Computed values

Compound & Symmetry & Case & Method & Result \\
\hline
Al2Te3 & R3 & +3% shear strain between [1-100] and [0001] & CHGNet 0.3.0+D3(BJ) (machine-learned potential) & energy relative to the unstrained cell 0.370 meV/atom; shear stress 0.111 GPa \\
SnGeSiO6 & No. 3 & - & HSE06@PBE & calculated smallest direct gap 4.557 eV \\
CsCl-type TiRu & - & +2.4% [110] uniaxial strain, lateral dimensions fixed & PET-OMat-S (machine-learned potential) & lowest optical phonon at the zone centre (negative if imaginary) 193.8 cm⁻¹ \\
VO2 & - & freestanding sheet & SevenNet-l3i5 (machine-learned potential) & lowest optical phonon at the zone centre (negative if imaginary) 36.57 cm⁻¹ \\